{"compound": "m-zirconia", "system": "F substituting for O, charge 0, spin 1/2, on the O site with 3 Zr at a mean 2.09 Å, about C1 symmetry, nucleus: Zr with 7 O at 2.08 to 2.27 Å, 3.25 Å from the atom with the most spin", "method": "PBEsol on HSE06 geometries", "remark": "hardly checked against measurements for such a metal; the orbital term is left out, and may be large; the isotropic part lacks core polarization", "axial ⁹¹Zr hyperfine coupling b (A∥ = a + 2b) [MHz]": -5.76}